First-principles data

Calculations on Ga₂S₅ (space group C2/m, #12) with r2SCAN+rVV10 yield a V/N of 21 Å3/atom.